Simulation summary

With r²SCAN, we obtain for a Ga atom (bonded to 5 O; 2.70 Å from the defect) at an O vacancy (charge +2; the missing O was bonded to 3 Ga; nearest metals Ga at 2.0 Å, Ga at 2.1 Å, Ga at 2.7 Å, Ga at 3.0 Å and Ga at 3.0 Å) in amorphous Ga2O3 (remark: not checked against measurements; a learned potential made the glass; without the cell's charged background, about 0.2 eV higher per unit of positive charge; with the core hole its sign may differ) an initial-state Ga 1s binding-energy shift (relative to its element's mean in the defect-free film) of -0.16 eV and an initial-state Ga 1s binding-energy shift (relative to the same atom without the defect) of 0.38 eV.